First-principles data

Q: What does HSE06 on r²SCAN+rVV10 geometries give for a substrate-free ZrO₂ film 6 cation layers thick, cut parallel to the (001) plane of the monoclinic P21/c crystal (uncovered surfaces) (remark: not checked against measurements; the k-mesh can miss a band edge)?
A: The ionisation energy I (mean of top and bottom faces) is 8.03 eV, the depth of the conduction band minimum below the vacuum level, averaged over both faces is 3.00 eV and the calculated energy gap (counting any surface states) is 5.0 eV.

Q: What does one-shot HSE06 on r²SCAN+rVV10 orbitals and geometries give for an isolated slab with 6 metal-atom layers built from bulk antipolar Pbca Hf₀.₅Zr₀.₅O₂ in the (100) orientation (indices based on a 10.0 × 5.2 × 5.1 Å unit cell, layered Hf/Zr ordering, 1 adsorbed H₂O per face, 27 Å² surface cell) (remark: not checked against measurements; sensitive to the arrangement of H; the k-mesh can miss a band edge)?
A: The ionisation energy I (mean of top and bottom faces) is 7.59 eV, the depth of the conduction band minimum below the vacuum level, averaged over both faces is 1.90 eV and the calculated energy gap (counting any surface states) is 5.7 eV.

Q: What does one-shot HSE06 on r²SCAN+rVV10 orbitals and geometries give for a freestanding rutile-type SnO₂ (P42/mnm) nanosheet with (100) faces and a thickness of 6 cation layers (2×1 periodicity, 2 × (oxygen exchanged for NH) on each of the two faces per 30 Å² cell) (remark: this method missed its lab check; sensitive to the arrangement of H; the k-mesh can miss a band edge)?
A: The ionization energy from the bulk VBM at the surface with the higher vacuum level is 8.08 eV and the ionization energy (IE) from the bulk VBM to the lower of the two faces' vacuum levels is 7.03 eV.

Q: What does r²SCAN+rVV10 give for an unsupported 8-cation-layer (101) slab cleaved from ferroelectric o-HfO₂ (Pca21) (polar along c, 1 N_O (positive face) and 1 F_O (negative face) per 36 Å² surface cell) (remark: the same calculation in HSE06 missed its lab check; the k-mesh can miss a band edge)?
A: The depth of the bulk valence band maximum below the vacuum level of the positive polar face is 6.86 eV and the E_vac − E_VBM(bulk) at the negative polar surface is 7.59 eV.

Q: What does HSE06 on r²SCAN+rVV10 geometries give for a free-standing (11-20) film of 5 cation layers cut from hexagonal (P-3m1) La2O3 (indices in the a, b, c = 3.9, 3.9, 6.1 Å setting, adsorbate-free) (remark: this method missed its lab check; the k-mesh can miss a band edge)?
A: The IE from the bulk valence band edge (two-face mean) is 4.96 eV.

Q: What does r²SCAN+rVV10 give for a freestanding (0001)-oriented film of wurtzite AlN (P63mc, 2 cation layers thick) (2×2 supercell, 3 F⁻ adsorbed on the positive surface and as many H⁺ on the negative surface per 33 Å² cell) (remark: not checked against measurements; sensitive to the arrangement of H; the k-mesh can miss a band edge)?
A: The surface ionization energy at the positive end of the polarization is 8.71 eV, the ionization potential of the negatively polarized surface is 4.30 eV, the electron affinity (positive polarization face) is 5.29 eV, the EA (negative polar face) is 0.88 eV and the calculated energy gap (counting any surface states) is 3.4 eV.

Task: estimate the r²SCAN+rVV10 result for a free-standing (101) film of 6 cation layers cut from rutile (P42/mnm) GeO2 (at -2% biaxial strain, bare) (remark: not checked against measurements; the k-mesh can miss a band edge).
Answer: ionisation energy I (mean of top and bottom faces) 7.95 eV, depth of the conduction band minimum below the vacuum level, averaged over both faces 5.86 eV and calculated energy gap (counting any surface states) 2.1 eV

Task: estimate the one-shot HSE06 on r²SCAN+rVV10 orbitals and geometries result for a free-standing HfO₂ slab (parent phase: tetragonal P42/nmc, orientation: (101), cation layers: 6) (indices referred to a 3.6 × 3.6 × 5.2 Å cell, clean surfaces, 1 Ca substituting for Hf and 1 O vacancy per 45 Å² surface cell, dopants in the top cation layer) (remark: not checked against measurements; includes the doped film's leaving its phase; the k-mesh can miss a band edge).
Answer: ionization energy of the surface near the dopants 7.38 eV, energy from the valence band maximum to the vacuum level at the far face 5.76 eV, electron affinity of the surface near the dopants 3.36 eV, EA (far face) 1.74 eV and calculated energy gap (counting any surface states) 4.0 eV

Task: estimate the r²SCAN+rVV10 result for a freestanding (0001)-oriented film of wurtzite GaN (P63mc, 10 cation layers thick) (OH⁻/H⁺ adsorbed on the positive/negative polar surface, 3 of each per 2×2 supercell of area 35 Å²) (remark: the same calculation in HSE06 missed its lab check; sensitive to the arrangement of H; the k-mesh can miss a band edge).
Answer: depth of the bulk valence band maximum below the vacuum level of the positive polar face 7.17 eV and E_vac − E_VBM(bulk) at the negative polar surface 4.09 eV

Task: estimate the r²SCAN+rVV10 result for a free-standing fluorite-type CeO₂ (Fm-3m) nanosheet with (110) faces and 12 cation layers (uncovered surfaces) (remark: the same calculation in HSE06 missed its lab check; the k-mesh can miss a band edge).
Answer: IE from the bulk valence band edge (two-face mean) 5.50 eV

Q: What does one-shot HSE06 on r²SCAN+rVV10 orbitals and geometries give for a free-standing (-201) film of 6 cation layers cut from β (C2/m) Ga2O3 (indexed on a 12.2 × 3.0 × 5.8 Å cell, at +2% biaxial strain, bare) (remark: not checked against measurements; the k-mesh can miss a band edge)?
A: The ionisation energy I (mean of top and bottom faces) is 8.77 eV, the depth of the conduction band minimum below the vacuum level, averaged over both faces is 4.83 eV and the calculated energy gap (counting any surface states) is 3.9 eV.

Q: What does HSE06 on r²SCAN+rVV10 geometries give for a free-standing (100) film of 6 cation layers cut from brookite (Pbca) TiO2 (indexed on a 9.2 × 5.4 × 5.1 Å cell, with 3 HF taken up on each face per 28 Å² cell) (remark: not checked against measurements; some molecules are loosely bound and turn easily; sensitive to the arrangement of H; the k-mesh can miss a band edge)?
A: The ionisation energy I (mean of top and bottom faces) is 8.95 eV, the depth of the conduction band minimum below the vacuum level, averaged over both faces is 4.86 eV and the calculated energy gap (counting any surface states) is 4.1 eV.